Calculated properties

HSE06 ΔSCF on r2SCAN geometries predicts that interstitial H next to interstitial H in zinc-blende GaP (F-43m) (charge 0, atom: P with 4 Ga at 2.35 to 2.39 Å, 2.8 Å from the defect) (remark: such values missed their lab check, which had only other elements; one k-point can split like atoms by about 0.3 eV) has a ΔE_B(P 2p) relative to the perfect crystal of -0.04 eV.
r2SCAN+rVV10 with HSE06 band edges predicts that Cd-site Sb (SbCd) in sphalerite-type cadmium telluride (remark: a further charge may be stable) has a lowest stable charge state of 0.00 e.
rev-vdW-DF2 gives a single Co adatom on β-Si3N4(10-10) with 4.5 NH2 and 4.5 NH per nm² (adsorbed without reacting with the surface) (remark: the same calculation in r2SCAN+rVV10 missed its lab check; may include a change of the surface itself) an adsorption energy relative to the isolated gas-phase atom (positive = exothermic) of 1.17 eV.
r2SCAN molecular dynamics predicts that the recoil ejection of Br from the surface of hydroxylated m-HfO₂(1̄11) (terminal OH: 2.3 nm⁻², bridging OH: 2.3 nm⁻²) with 3.1 nm⁻² Br replacing OH (Br sitting 0.29 Å below the top atom, 2-fold coordinated to substrate Hf, one run after a 6.028 eV kick straight out along the normal, lateral cell area 1.31 nm², 0 K) has a bromine height increase Δh at 131.8 fs of 3.51 angstrom.
LAK on r2SCAN geometries predicts that an In atom (bonded to 6 O; 2.96 Å from the defect) at an O vacancy holding one H (charge -1; as H on metal; the missing O was bonded to 1 In, 1 Ga and 1 Zn; nearest metals Zn at 1.5 Å, Ga at 1.8 Å, In at 2.0 Å, Ga at 2.7 Å and Zn at 3.5 Å) in a-InGaZnO (In:Ga:Zn = 2:1:1) (remark: such values missed their lab check, which had only other elements; a learned potential made the glass; the structure isn't a minimum in HSE06; it may ionize in a larger cell; metals trap two of the electrons, and in HSE06 such forms are almost never as stable as charge +1) has a quadrupole coupling constant C_Q of ¹¹⁵In of 133 MHz.
r2SCAN + harmonic transition-state theory gives a regular Hf-O bond near the interface of orthorhombic HfO2(100) on amorphous SiO2 (0.6 Å into the orthorhombic HfO2 from interface 1, total charge 0, reaction: Hf-O + HF → Hf-F + H-O) (remark: one path at one site in one model; only H's modes are counted, with one too many at the saddle; no tunnelling; not checked against measurements) a hydrogen-to-deuterium isotope effect on the forward reaction rate at 125 °C of 0.9, a hydrogen-to-deuterium isotope effect on the forward reaction rate at 400 °C of 0.9, a deuterium kinetic isotope effect (k_H/k_D) for the backward reaction at 125 °C of 1.0 and a deuterium kinetic isotope effect (k_H/k_D) for the backward reaction at 400 °C of 1.0.
r2SCAN on HSE06 geometries predicts that Li on Ga's site next to Mn on Ga's site in wurtzite GaN (P63mc) (charge 0, spin 1, about Cs symmetry, nucleus: Ga with 4 N at 1.92 to 2.00 Å, 3.18 Å from the atom with the most spin, mean of 2 alike) has a ⁶⁹Ga quadrupolar coupling constant C_Q of 24.4 MHz and a net spin within the atom's Voronoi cell of 0.012 electrons.
rev-vdW-DF2 predicts that the bond-breaking step CCCCC* → CCC* + C2* on the Al/Cu-terminated (101) slab of θ-CuAl₂ (remark: this method missed its lab check; the surface itself rearranges) has an activation barrier relative to the adsorbed reactant of 1.63 eV.
RPBE//rev-vdW-DF2 predicts that the reaction SiH4* → SiH3* + H* on Si-terminated NbSi2(10-12) precovered with 16.3 F per nm² (1.53 nm² cell) (remark: the surface itself rearranges; it may split as it lands; the layer has a lower arrangement that the search missed; the layer rearranges into a higher form than its reference, and a lower one may exist; may include a further rebuilding of the surface; the reactant is unbound in this method, so this means little) has an activation barrier relative to the adsorbed reactant of 2.17 eV.
HSE gives Sn-site Tc (TcSn) in rutile tin dioxide (P4₂/mnm) (charge +2, spin 1/2, about D2h symmetry, nucleus: O with 1 Tc at 1.89 Å and 2 Sn at 2.21 Å, 1.89 Å from the atom with the most spin, mean of 2 alike) a p-orbital spin population in the atom's PAW sphere of -0.024 electrons.
RPBE at r2SCAN's lattice predicts that a pair made of Al-site Hf and a H interstitial defect (Hf_Al–Hᵢ) in theta-alumina (C2/m) (defect charge -1, Cs point symmetry) has a ⟨d(H–Al)⟩ (defect H, 2 neighbors, 100-site cell, 1 k-point) of 1.758 angstrom.
r2SCAN+rVV10 on rev-vdW-DF2 geometries gives an ordered monolayer of the thiol C6H6S (R-SH → RS* + ½ H2, R = phenyl) on bare Ru(0001) surface (3.97 molecules/nm², 2 per cell) (remark: this kind of calculation missed its lab check; such changes were mostly too negative; a ring has leant over, and binds through its carbons) a work function shift ΔΦ on coating of -1.89 eV.
GGA-PBEsol gives polar orthorhombic (Pca21) ZrO₂ with Al on 6.25% of the cation sites and Cl on 3.12% of the anion sites (zero stress, single Zr₃₀Al₂O₆₂Cl₂ SQS, single domain, axis 1 ∥ long axis, axis 3 ∥ P (fluorite reference)) (remark: not checked against measurements) a thin-film piezoelectric coefficient d33,f along c, substrate-clamped of -5.62 pm/V.
HSE06+D3(BJ) gives the H interstitial near the amorphous HfO₂/monolayer WSe₂ interface (depth 0.4 Å in 1L-WSe₂ (from interface 2), 1 O neighbours at q = +1, 2 Hf neighbours at q = -1) (remark: one site in one model; one charge is only metastable; its depth differs with its charge; this method missed its lab check) a thermodynamic charge transition level ε(+1/-1) relative to the valence band maximum of monolayer WSe₂ of 1.82 eV, a (+1/-1) CTL below the CBM of monolayer WSe₂ of -0.07 eV, a +1/-1 CTL referenced to the VBM of amorphous HfO₂ of 4.11 eV and a (+1/-1) charge transition level below the CBM of amorphous HfO₂ of 1.45 eV.
r2SCAN ΔSCF gives a Ga atom (neighbours O at 1.83, 1.84 and 1.84 Å; H at 1.60 Å; nearest metal Zn at 2.93 Å; 1.6 Å from the defect) at an O vacancy holding two H (charge 0; as two H on metals; the missing O was bonded to 2 Ga and 1 Zn; nearest metals Zn at 1.7 Å, Ga at 1.9 Å, Ga at 2.1 Å, Ga at 3.1 Å and Zn at 3.3 Å) in a-InGaZnO (In:Ga:Zn = 1:2:1) (remark: not checked against measurements; a learned potential made the glass) a Ga 2p core-level binding energy shift relative to the Ga average in the defect-free film of 0.25 eV.
binary-encounter-Bethe (BEB) theory on Hartree-Fock orbitals with an ωB97M-V threshold gives gaseous SeI2 (name: selenium diiodide) (remark: this method missed its lab check) a peak total electron-impact ionisation cross-section of 14.5 Å².